Calculated properties

| crystal | space group | theory | resistivity times mean free path along worst axis [×10⁻¹⁶ Ω m²] |
|---|---|---|---|
| CaPtAuSb2 | P21/m, #11 | r2SCAN | 55.4 |